{"formula": "ZnInAsSe", "sg": "R3m", "xc": "r2SCAN meta-GGA", "softest optical mode frequency at q = 0 (negative if unstable) [cm^-1]": 48.23}
{"formula": "K3Au2Br", "sg": "P4/mmm", "xc": "DFT (PBEsol)", "softest optical mode frequency at q = 0 (negative if unstable) [cm^-1]": 35.72}
{"formula": "Zr2SiAsTe2", "sg": "P-4m2", "xc": "rVV10", "softest optical mode frequency at q = 0 (negative if unstable) [cm^-1]": 63.31}
{"formula": "Co2N", "sg": "Pnnm", "case": "(001) biaxial strain, ε = +1.6%", "xc": "r2SCAN meta-GGA", "softest optical mode frequency at q = 0 (negative if unstable) [cm^-1]": 109.2}
{"formula": "SrTaP2O8", "sg": "C2/m", "xc": "r2SCAN meta-GGA", "softest optical mode frequency at q = 0 (negative if unstable) [cm^-1]": 36.34}
{"formula": "β-white P", "case": "P = 0.5 GPa", "xc": "rVV10", "softest optical mode frequency at q = 0 (negative if unstable) [cm^-1]": 23.51}
{"formula": "Ir3CuAl4", "sg": "P4/mmm", "case": "lattice parameters set to Co3CuAl4 values", "xc": "r2SCAN meta-GGA", "softest optical mode frequency at q = 0 (negative if unstable) [cm^-1]": 95.43}
{"formula": "YNiAuZn", "sg": "R3m", "case": "+0.75% biaxial strain in the (0001) plane", "xc": "r2SCAN meta-GGA", "softest optical mode frequency at q = 0 (negative if unstable) [cm^-1]": 89.44}
{"formula": "NiGaP", "sg": "F-43m", "case": "on the lattice of NiAlP", "xc": "r2SCAN meta-GGA", "softest optical mode frequency at q = 0 (negative if unstable) [cm^-1]": 238.0}
{"formula": "Sc2In2O", "sg": "R-3m", "xc": "MACE-MPA-0 (machine-learned potential)", "softest optical mode frequency at q = 0 (negative if unstable) [cm^-1]": 40.82}
{"formula": "Ca4PSbBr2", "sg": "P2/m", "case": "lattice parameters set to Ca4PAsBr2 values", "xc": "r2SCAN meta-GGA", "softest optical mode frequency at q = 0 (negative if unstable) [cm^-1]": 55.14}
{"formula": "K2Cd2SSe2", "sg": "C2/m", "xc": "PET-OMAD-S (machine-learned potential)", "softest optical mode frequency at q = 0 (negative if unstable) [cm^-1]": 31.37}